Computed values

compound & symmetry & case & theory & remark & result & expt. \\
\hline
Sr2P2S6 & R-3 & - & DFT-HSE06 & - & calculated bandgap energy 4.09 eV & - \\
MnVO$_3$-II & - & - & r²SCAN+U & - & formation energy per atom -2.29 eV/atom & - \\
SnGe7Te8 & R3m & - & r²SCAN+rVV10 & without LO-TO splitting & highest phonon wavenumber at q = 0 (without LO–TO splitting) 181 cm^-1 & - \\
Ga$_4$SnO$_8$ & C2/m & - & r²SCANh & - & average volume per atom 11.4 Å³/atom & - \\
Ac3GeSe2 & Immm & - & DFT-r2SCAN & - & shear modulus μ 35 GPa; Young's modulus E 87 GPa & - \\
PdSbSe & P213 & (100) surface & DFT-r2SCAN & - & E$_{vac}$ − E$_F$ 4.89 eV & - \\
gamma-Bi$_2$Sn$_2$O$_7$ & - & - & DFT-HSE06 & - & calculated bandgap energy 3.83 eV & Bi2Sn2O7 (phase not stated): optical gap 2.79 eV (powder, direct-transition Tauc plot, UV-vis diffuse reflectance) \\
BiRuO$_4$ & P2$_1$/c & - & DFT-r2SCAN & - & calculated bandgap energy 0.50 eV & - \\
BaZn$_2$Si$_2$O$_7$ & Cmcm & - & DFT-HSE06 & - & calculated bandgap energy 5.27 eV & - \\
MgRuSn2 & P42/mnm & - & Meep, on r²SCAN with the gap of HSE06 & - & dense-line contrast of the mask 91.7 %; best focus (BF) difference between two pitches on the photomask 12.5 nm & - \\
Ho$_2$Ta$_2$C$_3$ & C2/m & (31$\bar{1}$) surface & DFT-r2SCAN & - & E$_{vac}$ − E$_F$ 3.43 eV & - \\
thortveitite-type Sc$_2$Si$_2$O$_7$ & - & - & r²SCAN+rVV10 & - & mass per unit volume 3.41 g/cm^3; formation energy ΔE$_{cp}$ relative to the most competing phases -34 meV atom⁻¹; cohesive energy (E$_{coh}$) 6.95 eV/atom & density 3.3 g/cm³ (thortveitite) \\